With harmonic transition-state theory on optB88-vdW//rev-vdW-DF2, we obtain for OH* → H* + O* on Al-terminated RuAl(100) (remark: the same calculation in rev-vdW-DF2 missed its lab check on barriers) a log10(k_f/s⁻¹) at 200 °C of 3.8, a log10(k_f/s⁻¹) at 300 °C of 5.4, a log10(k_f/s⁻¹) at 400 °C of 6.5 and a lg(k_rev/s⁻¹) at 300 °C, site-normalised, unit coverages of 3.7.
Calculations on a 5-atom Mo cluster on Rh(111) (lowest form found, unreacted with the surface) with r²SCAN+rVV10 (remark: this method missed its lab check; rests on an intact structure that is metastable against reacting with the surface; the slab's magnetism may be an artefact) yield an energy cost of splitting off one atom as an isolated adatom of 0.59 eV.
Calculations on the band of the symmetric C-H stretch of CH3 bonded to Si (one mode per cell) at the reacting site after the step SiH3CH3(g) → SiH2CH3* + H* (at neighbouring atoms of two dimers in one row (bare Si and bare Ge)) on clean Si(001)-2×1 (2.4 nm² cell) with rev-vdW-DF2 (remark: the product may have lower forms) yield a mean bond length ⟨r⟩ of the stretching bonds of 1.104 Å.
With rev-vdW-DF2, we obtain for epitaxial Fe strained to the in-plane lattice of Ir(100) (remark: the same calculation in r2SCAN+rVV10 missed its lab check on wetting) an incremental formation energy per atom of layer 1 vs. unstrained bulk metal (negative values indicate wetting) of -0.14 eV, a formation energy per atom of monolayer 2 relative to the unstrained bulk metal of 0.04 eV, a formation energy per atom of monolayer 3 relative to the unstrained bulk metal of -0.01 eV, a Δγ for the first monolayer, bulk-metal reference of -0.31 J/m^2, an adsorption energy per atom of the first monolayer, free-atom reference (positive = exothermic) of 5.18 eV and an energy of the substrate-capped first monolayer relative to the uncapped overlayer, per film atom of -0.05 eV.